Simulation summary

TaPt (P4/nmm), ε<sub>biax</sub> = +3% in the (100) plane by HSE06 → mean atomic volume 16.9 Å^3/atom
SrLaAg<sub>2</sub>Sb<sub>2</sub> (P-3m1) by r2SCAN → mean atomic volume 27.9 Å^3/atom